Simulation summary

DFT (PBEsol) run on GaIr3La4 (space group Pmm2), Pt-for-Ir substitution (site 2 of 3), 1/12 substitution finished: density of states within about 0.4 eV of the Fermi level = 0.632 states/eV per atom
PET-OMat-S (machine-learned potential) run on La8P4S3 (space group C2/m) finished: shear modulus (Hill average) = 34.94 GPa, Young's modulus (Hill average) = 88.60 GPa, Poisson's ratio (Hill average) = 0.268, longitudinal speed of sound in a polycrystal = 4.585 km/s, transverse speed of sound in a polycrystal = 2.582 km/s, elastic Debye temperature = 281.2 K
r2SCAN+D3(BJ) run on TiHfSSe3 (space group C2/m) finished: formation energy = -1.48 eV per atom
hybrid DFT (HSE06) run on Cu2AuSiS4 (space group I-42m), (1 0 0) surface, t_film = 10.7 Å (remark: doubtful: it includes the strain energy of another functional's geometry) finished: surface energy = 0.42 J/m²
r2SCAN+rVV10 run on orthorhombic CuGeO3 (space group Pmma), Zn-for-Cu substitution, 1/6 substitution (remark: not the ground state) finished: largest spin moment on one atom = 0.712 μB
DFT (r2SCAN) run on Zn4CdO5 (space group I-4), (1 0 0) surface, t_film = 14.7 Å finished: surface energy = 1.55 J/m²
hybrid DFT (HSE06) run on Cd3Mg2STe4 (space group Cm) finished: volume = 32.2 Å³ per atom
PBEsol+DMFT run on cubic NbBaO3 finished: largest lasting moment of a d shell in the paramagnet = 0.200 μB, largest instantaneous moment of a d shell = 1.489 μB
HSE12s run on YLa4Se5 (space group I4/m), (0 0 1) surface, t_film = 11.9 Å (remark: doubtful: it includes the strain energy of another functional's geometry) finished: surface energy = 0.50 J/m²
EAM (force field) run on CuAu5 (space group P4/mmm), (1 1 0) surface, t_film = 4.0 Å finished: surface energy = 1.47 J/m²
DFT-LDA run on Sc2AsSe (space group R-3m), (11-20) surface, t_film = 9.5 Å finished: density of states within about 0.2 eV of the Fermi level = 0.519 states/eV per atom
optB86b-vdW run on ReSTe (space group F-43m), Rh-for-Re substitution, 1/16 substitution (remark: doubtful: it includes the strain energy of another functional's geometry) finished: substitution energy = 0.80 eV
hybrid DFT (HSE06) run on CoNbGe (space group Pnma) finished: density of states within about 0.4 eV of the Fermi level = 0.284 states/eV per atom
r2SCAN+rVV10 run on SnHf3SSe7 (space group P3m1), neutral vacancy on the Se sublattice (site 3 of 7), 36 atoms per supercell, pure elements as reference (remark: doubtful: it includes the strain energy of another functional's geometry) finished: formation energy = 3.85 eV
optPBE-vdW run on CoGa2 (space group Fddd), (010) surface, 6.5 Å film (remark: doubtful: it includes the strain energy of another functional's geometry) finished: surface energy = 1.25 J/m²
DFT (PBEsol) run on Pd3Rh (space group I4/mmm), Co-for-Pd substitution (site 1 of 2), 1/24 substitution finished: substitution energy = 0.13 eV